First-principles data

Compound & System & Functional & Remark & Core-level Pt 4f7/2 binding-energy shift (relative to Pt bonded to 8 C in gaseous Pt(MeCp)Me3, after adding the adsorbate-free surface's work function) [eV] & Initial-state part of the Pt 4f7/2 shift (relative to Pt bonded to 8 C in gaseous Pt(MeCp)Me3, after adding the adsorbate-free surface's work function) [eV] & Final-state (screening) part of the Pt 4f7/2 shift (relative to Pt bonded to 8 C in gaseous Pt(MeCp)Me3, after adding the adsorbate-free surface's work function) [eV] \\
\hline
bare (111)-oriented aluminum surface & Pt atom (in C8H13Pt; bonded to 7 C, and to Al of the surface) of the adsorbed product of the step Pt(MeCp)Me3 → Pt(MeCp)Me2* + Me*, 0.91 nm⁻² coverage & r2SCAN ΔSCF on r2SCAN+rVV10 geometries & not checked against measurements; the product may have lower forms; less sure for a transition metal in a compound & -2.07 & 0.13 & -2.20 \\